| Formula | Symmetry | Theory | Computed smallest direct gap [eV] |
|---|---|---|---|
| Cs2SiTe4 | P-1 | r2SCAN0 | 2.842 |
| cubic Cs$_{2}$PdCl$_{6}$ (cesium hexachloropalladate(IV)) | #225 | GW (G₀W₀@PBE) | 3.770 |